Simulation summary

Compound  Symmetry  Functional  Unscreened Drude plasma energy [eV]  Smallest principal Drude plasma energy ħω_p [eV]  Energy of the lowest-lying plasmon [eV]  Opaque-surface solar absorptance α_sol [%]  Fraction of daylight transmitted by a 10-nm-thick film [%]  Spectral extent of optical hyperbolicity [eV]
CoTiSe4  P2/m  r2SCAN+rVV10  2.71  1.05  20.63  57  34  0.32